DFT results

[PBEsol] TiSi₃C₄ (No. 38): Debye temperature Θ_D from the average sound velocity = 860.6 K
[LDA] ScIn₃Se₆ (No. 160) (remark: doubtful: it includes the strain energy of another functional's geometry): enthalpy of formation = -0.8 eV/atom